Computed values

We ran r2SCAN+rVV10 on a gain peak (mostly the symmetric C-H stretch of CH3 bonded to O) in the infrared difference spectrum (after less before, reacting groups only, field normal to the surface, 20 cm-1 line width) of the step O-Hf(OMe)3* + H2O → O-Hf(OH)(OMe)2* + MeOH (earlier: Hf(OMe)4 monomer binds at O-H and loses OMe as MeOH) on α-cristobalite SiO2(101) with 4.9 single silanols per nm² (1.6 nm² cell) (remark: not checked against measurements; the product may have lower forms) and found that its height-matched single-line IR intensity gained per simulation cell is 4.1 km/mol.
We ran harmonic transition-state theory on r2SCAN+rVV10//rev-vdW-DF2 on HCl* + O* → OH* + Cl* on an Al-terminated NiAl(100) slab (remark: the same calculation in rev-vdW-DF2 missed its lab check on barriers; no saddle, as the path falls straight to the products; a reactant or product has no intact minimum) and found that its 300 °C reverse rate constant per site at unit coverages, log10(k/s⁻¹) is -3.3.
We ran HISS on O interstitial near the amorphous ZrO₂/amorphous Al₂O₃ interface (0.2 Å from interface 2 inside amorphous Al₂O₃, coordinated by 1 Al + 1 O + 2 Zr in the 0 charge state and by 2 Al + 1 Zr in the -2 state) (remark: one site in one model; a metastable level in HSE06; the defect moves or rebonds away from this site; not converged with the cell's size; its depth differs with its charge; the same calculation in HSE06 missed its lab check) and found that its thermodynamic charge-state transition energy (-1/-2) measured from the valence band top of amorphous ZrO₂ is 2.01 eV.
When one N2 molecule in a-TiSi₂O₆ (most stable site in a single supercell, center 3.12 Å from the nearest unperturbed host atom, shortest guest–host distance d(N–Ti) = 2.60 Å) is calculated with r2SCAN+rVV10 (remark: not checked against measurements; a learned potential made the glass; bonds of the glass change), the solution energy (relative to the free gas, negative if bound) is -0.38 eV and the zero-point vibrational energy (ZPVE) correction to the solution energy is 0.04 eV.
We ran DD-PBE0 on HSE06 geometries on F on O's site next to Ge on La's site in hexagonal La2O3 (P-3m1) (charge -1, spin 1/2, on the O site with 4 La at a mean 2.39 Å, about C1 symmetry, nucleus: O with 1 Ge at 1.99 Å and 5 La at 2.63 to 2.96 Å, 1.99 Å from the atom with the most spin) (remark: this charge is never the stable one) and found that its ¹⁷O hyperfine coupling (A_xx + A_yy + A_zz)/3 is -4.08 MHz, its electron–nuclear dipolar coupling constant T for ¹⁷O (A∥ = A_iso + 2T) is -6.78 MHz, its ¹⁷O quadrupolar coupling constant C_Q is -3.23 MHz and its ∫(ρ↑ − ρ↓) dV over the atom's Voronoi cell is 0.056 electrons.
We ran HISS on the v_Al–C_N pair in wurtzite AlN (P6₃mc, No. 186) (spin magnetic moments of 0 and 1 μB in charge states -2 and -3, respectively, metastable in charge state -2) (remark: the pair isn't bound at some charges; such values missed their lab check) and found that its 0 K emission peak width (FWHM) for capture of a CBM electron by the -2 charge state is 0.53 eV and its photoluminescence linewidth at 0 K for recombination of a valence-band hole with the defect in charge state -3 is 0.51 eV.
When Si3H8 adsorbed on Si-terminated CoSi2(111) precovered with 2.7 Me-amd per nm² (1.49 nm² cell, Me-amd: N,N'-dimethylacetamidinate) is calculated with rev-vdW-DF2 (remark: this method missed its lab check on clean surfaces; the layer has a lower arrangement that the search missed), the adsorption energy (negative values indicate binding) is -0.50 eV.
We ran r²SCAN on an O atom (bonded to 1 In and 2 Zn; 3.25 Å from the defect) at interstitial H (charge -1; as H on metal; nearest metals Ga at 1.8 Å, In at 2.1 Å, Ga at 2.5 Å, Zn at 2.6 Å and Ga at 2.6 Å) in amorphous In-Ga-Zn oxide (In:Ga:Zn = 1:3:2) (remark: not checked against measurements; a learned potential made the glass; usually not the lowest form at this charge; without the cell's charged background, about 0.2 eV higher per unit of positive charge; with the core hole its sign may differ) and found that its initial-state O 1s binding energy relative to the average for oxygen in the defect-free film is -0.69 eV and its initial-state chemical shift of the O 1s XPS binding energy from the same atom's defect-free value is -0.05 eV.
When the O atom (of those within 4 Å) whose 1s level changes most at an O vacancy holding one H (charge -1; with two electrons trapped on metals) in Ga-Zn-O in the amorphous phase (Ga:Zn at. ratio 1:1) is calculated with r²SCAN (remark: such values missed their lab check; a learned potential made the glass; some sites may ionize in a larger cell; some sites aren't minima in HSE06; some sites include a lasting rearrangement of the glass), the mean absolute nuclear quadrupole coupling constant C_Q of oxygen-17 across 27 sites is 4.54 MHz, the lower end of the range of ¹⁷O C_Q magnitudes across 27 sites is 1.74 MHz, the maximum magnitude of the ¹⁷O quadrupolar coupling constant C_Q over 27 sites is 6.35 MHz, the ¹⁷O NQCC (C_Q) magnitude scatter (1σ, N = 27 sites) is 1.30 MHz, the site-averaged magnitude of C_Q for ¹⁷O coordinated to 2 Ga and 1 Zn (11 sites) is 5.23 MHz and the site-averaged magnitude of C_Q for ¹⁷O coordinated to 2 Ga and 2 Zn (3 sites) is 2.83 MHz.
When H transport along the (202̄1)/[12̄10] symmetric tilt grain boundary in hexagonal close-packed Ru is calculated with PBEsol (remark: the same calculation in r2SCAN missed its lab check), the energy of the segregated solute minus that at its most stable site in bulk Ru is -0.26 eV.
We ran PBEsol ΔSCF on HSE06 geometries on an N atom (bonded to 4 Ga at 1.87 to 1.97 Å; 3.1 Å from the defect's centre; 1.7 Å into the GaN from the interface at the Ga face (0001) of GaN) at an N vacancy with added F (charge +2; 1.3 Å into the GaN from the interface at the Ga face (0001) of GaN) in a stack of Al2O3 on GaN(0001) (remark: atoms' shifts narrowly missed their lab check; one small model of the interface; the glass has partly ordered) and found that its N 1s binding energy shift with respect to the same atom without the defect is 0.89 eV, its initial-state term of ΔE_B(N 1s) relative to the same atom in the defect-free model is 0.91 eV and its final-state component of the N 1s CLS vs. the same atom in the defect-free cell is -0.02 eV.
We ran HSE06 + transition-state theory with r2SCAN prefactors on H interstitial in amorphous In-Si-O (In:Si = 5:1) (155-atom model no. 2) (remark: a learned potential made the glass; the activation energy is too high, to judge by measurements on In-Ga-Zn oxides) and found that its diffusion activation energy of the defect (charge state +1, 100–400 °C) is 1.27 eV and its common logarithm of the pre-exponential diffusion constant D₀ in cm² s⁻¹, charge state +1, 100 to 400 °C is -1.4.
We ran optB86b-vdW on r2SCAN geometries on Ag migration by the vacancy mechanism in RhAl (Pm-3m) (on Al's site, paired with a vacancy of Al) (remark: the same calculation in r2SCAN missed its lab check) and found that its E_a for diffusion at constant c_v is 2.55 eV.
We ran PBEsol on the band of the Mo-O stretch of O bonded to Cu and Mo (one mode per cell) at the reacting site after the step MoO2Cl2 → MoO2Cl* + Cl* on clean Cu(110) (1.1 nm² per periodic cell) (remark: the product may have lower forms) and found that its avg. bond length (stretching bonds) is 1.741 angstrom.
We ran rev-vdW-DF2 with spin-orbit coupling on a bilayer of PtSSe (S-Pt-Se from the bottom) in AbC BcA stacking (stacking written from the bottom layer up, anion sites capitalized) (remark: not checked against measurements) and found that its calculated E_g is 0.73 eV.
When H_i defect in amorphous In-Ga-Zn oxide, cation ratio In:Ga:Zn = 2:1:1 (sample-averaged, E_F = CBM, ½H₂ reference) is calculated with HSE06 (relaxed in HSE06) (remark: a learned potential made the glass; the activation energy is too high, to judge by measurements), the sum of the lowest formation energy and the long-range migration barrier, charge +1 is 0.13 eV.
When the reaction Si-H + HBr → Si-Br + H2 of one molecule with one Si-H bond in hydrogenated amorphous Si network (H₁₂Si₁₀₈) in which 10% of the atoms are H (typical bond of 1.5 Å, target Si with 2 H and 2 Si neighbours, departing H with 1 Si neighbours) is calculated with PBE0-D3(BJ) on r2SCAN+rVV10 geometries (remark: a learned potential made the glass), the calculated E_LUMO − E_HOMO at Γ for the starting cell without the molecule is 2.23 eV.
We ran RPBE//rev-vdW-DF2 on the surface reaction *HBr → *Br + *H on the Mo(321) surface already carrying 7.2 bromine atoms per nm² (slab cell with a surface area of 1.11 nm²) (remark: not checked against measurements) and found that its reaction energy with each species adsorbed separately is -1.99 eV.
We ran RPBE on r2SCAN geometries on Snᵢ in cubic NbC (Fm3̄m, No. 225) (remark: not checked against measurements; the ideal crystal is unstable in this method; it pushes an atom of C off its site) and found that its Sn defect formation energy (reference: elemental bulk Sn) is 11.02 eV.
When the Y_Zr–La_Hf pair in ZrHfO₄ (Pc, No. 7) (polar orthorhombic phase, Hf and Zr in alternate (001) planes, charge -1, spin 1/2, about C1 symmetry, nucleus: O with 2 Hf at 2.05 to 2.12 Å and 1 Zr at 2.17 Å, 2.71 Å from the atom with the most spin) is calculated with HSE06 (remark: this charge is never the stable one; the defect's images may have set the spin's place), the ¹⁷O A-tensor eigenvalue of smallest magnitude is 0.50 MHz, the ¹⁷O principal hyperfine coupling constant (middle by magnitude) is 0.66 MHz, the ¹⁷O A-tensor eigenvalue of largest magnitude is -16.9 MHz and the core contribution to the ¹⁷O Fermi contact term is 4.83 MHz.
We ran a mean-field microkinetic model on RPBE//rev-vdW-DF2 (worse than guessing on published processes) on thermal ALD Mo₂N from Mo(C₆H₆)₂ + (CH₃)₂NNH₂ (in that order) on Mo/N-terminated β-Mo₂N(001) (doses: 10 Pa for 2 s then 100 Pa for 10 s, with 5 s purges) (remark: this model missed its lab check; the model lacks some of a nitride's states, so a lack of growth may be false; the model has no sink for the precursor's carbon, so any that stays limits growth; saturation is unsure, as dense layers rebuild the surface; no growth of Mo2N, with solid C favoured; that may be false, as this functional puts deposition too far uphill) and found that its net Mo gain per ALD cycle at a substrate temperature of 200 °C is 0.00 atoms/nm², its net N gain per ALD cycle at a substrate temperature of 200 °C is 0.00 atoms/nm², its net Mo gain per ALD cycle at a substrate temperature of 300 °C is 0.00 atoms/nm² and its net N gain per ALD cycle at a substrate temperature of 300 °C is 0.016 atoms/nm².
We ran ωB97M-V/C-PCM//B3LYP-D4 on the aqueous Si-Si cleavage reaction between HF and the SiF₃-Si(OH)₃ cluster model of silicon (1 M etchant, 3 more waters treated explicitly, associative channel) (remark: this method missed its lab check; in ωB97M-V/SMD it lies below a neighboring minimum, so is no barrier from that side) and found that its Gibbs free energy of TS3 (H transfer) relative to the separated reactants at 25 °C is 68.3 kJ mol⁻¹.
When C on B's site next to a vacancy of B in h-BN (P63/mmc) (at the measured lattice, charge -1, spin 1/2, about Cs symmetry, nucleus: B with 3 N at 1.39 to 1.50 Å, 1.39 Å from the atom with the most spin) is calculated with r2SCAN on HSE06 geometries, the nuclear quadrupole coupling constant of ¹¹B is 3.28 MHz and the ∫(ρ↑ − ρ↓) dV over the atom's Voronoi cell is 0.007 electrons.
We ran RPBE on hexagonal HfB₂ (P6/mmm, No. 191) (AlB₂ structure, sheared on the (101̄0) plane in the [1̄21̄0] direction, all other stresses zero) and found that its shear stress (true) at 1.4% applied shear strain is 3.58 GPa, its shear stress (true) at 3.5% applied shear strain is 8.91 GPa, its shear stress (true) at 7% applied shear strain is 17.6 GPa, its shear stress (true) at 10.5% applied shear strain is 25.6 GPa, its shear stress (true) at 14% applied shear strain is 32.3 GPa and its shear stress (true) at 17.5% applied shear strain is 37.3 GPa.
When Al₀.₆₇Sc₀.₃₃N, layered hexagonal, buckling suppressed by constraint, cation-site dopants Zn (2.08%) and Hf (2.08%) (zero pressure, one Al₃₀Sc₁₆HfZnN₄₈ SQS) is calculated with r²SCAN (remark: not checked against measurements), the relative energy with respect to the wurtzite phase is 78.2 meV per formula unit.
When vacancy-assisted Ni migration in hexagonal Pd₂Si (P6̄2m, No. 189) (on the Pd sublattice, in a pair with one Pd vacancy) is calculated with optB86b-vdW on r2SCAN geometries (remark: not checked against measurements), the solute–vacancy binding energy (positive = attractive) is 0.08 eV.
We ran optB88-vdW//rev-vdW-DF2 on the reaction Hf(CH3)2Cp2(g) + SiHCl3(g) + 8 H2(g) → HfSi(s) + 9/2 C2H4(g) + 3 CH4(g) + 3 HCl(g) (remark: this method missed its lab check, putting depositions too far uphill) and found that its reaction energy from total electronic energies is 0.50 eV, its Gibbs free energy change at 200 °C for gaseous reactants and products each at 1 bar is 0.34 eV, its Gibbs free energy change at 300 °C for gaseous reactants and products each at 1 bar is 0.11 eV and its Gibbs free energy change at 400 °C for gaseous reactants and products each at 1 bar is -0.10 eV.
We ran ωB97M-V/C-PCM//B3LYP-D4 on the aqueous cleavage of the Si-H bond of Si(OH)-H on an edge of a ten-atom cage cut from silicon and capped with H, as on a (100) face (a cluster model of silicon) by OH⁻ with N(CH3)4⁺ (1 M pre-complexed etchant, +3 explicit H2O, associative route) (remark: this method missed its lab check) and found that its relative Gibbs energy of the pre-reactive complex (25 °C, separated reactants as zero) is -19.9 kJ mol⁻¹, its ΔG‡(TS1) vs. separated reactants (Si–O formation, 25 °C) is 19.7 kJ mol⁻¹, its G(adduct intermediate) − G(separated reactants) at 25 °C is -6.2 kJ mol⁻¹, its relative Gibbs energy of TS2 (Si-H cleavage and H transfer, 25 °C, separated reactants = 0) is 30.8 kJ mol⁻¹ and its Gibbs energy ΔG of the post-reactive complex relative to the reactants at infinite separation (25 °C) is -108.5 kJ mol⁻¹.
When an O vacancy with one H 3.4 Å away (charge 0; as H on metal; the missing O was bonded to 3 In and 1 Ga; the metals nearest to the vacant site are In at 1.6 Å, Ga at 2.2 Å, In at 2.3 Å, In at 3.3 Å and Ga at 3.6 Å) in In-Ga-O in the amorphous phase (In:Ga at. ratio 1:1) is calculated with LAK on r2SCAN geometries (remark: not checked against measurements; a learned potential made the glass; this form is never the stable one in HSE06), the rms EPR linewidth ΔB_rms (whole pattern, In, Ga and H hyperfine structure) is 354.0 mT, the standard deviation of the full EPR spectrum due to In, Ga and H hyperfine splittings excluding the largest-contributing nucleus is 67.7 mT and the normalized participation ratio of the spin density (~180-atom cell) is 0.039.
We ran HISS on an O vacancy near the interface of amorphous Al₂O₃ on monolayer WSe₂ (within amorphous Al₂O₃ at 5.8 Å from interface 1, bonded neighbors of site: 4 Al, E_F − E_V(monolayer WSe₂) = 0, vs. molecular O₂) (remark: one site in one model; an unsure charge correction; a lower structure may be missing; not checked against measurements) and found that its formation energy, charge state +2 is 2.43 eV.
We ran harmonic transition-state theory on r2SCAN+rVV10//rev-vdW-DF2 on the reaction Cu(dmap)2* + H* → Cu(dmap)* + Hdmap* on Al/Cu-terminated η2-CuAl(001) (axes b < c < a) (Hdmap: 1-dimethylamino-2-propanol, dmap: 1-dimethylamino-2-propoxide) (remark: the same calculation in rev-vdW-DF2 missed its lab check on barriers) and found that its common logarithm of the rate constant of the forward reaction in s⁻¹ per site, at 200 °C and unit coverages is -5.8, its common logarithm of the rate constant of the forward reaction in s⁻¹ per site, at 300 °C and unit coverages is -2.1, its common logarithm of the rate constant of the forward reaction in s⁻¹ per site, at 400 °C and unit coverages is 0.4 and its 300 °C reverse rate constant per site at unit coverages, log10(k/s⁻¹) is 2.1.
When near-interfacial V_O in an amorphous La₂O₃/SiO₂ bilayer, both layers amorphous (3.1 Å from interface 1 in a-La₂O₃, coordinated by 4 La) is calculated with TASK (remark: one site in one model; a lower structure may be missing; the same calculation in HSE06 missed its lab check), the U_eff = E(q+1) + E(q−1) − 2E(q) at q = +1 is 0.31 eV.